DFT results

We ran r2SCAN+rVV10 on a parallel bilayer of GaSe-type AlTe sliding from AbbA BccB to AbbA CaaC stacking (sites lettered from the bottom, anions in capitals) and found that its cell parameter a (kept at the isolated-layer value) is 4.077 angstrom.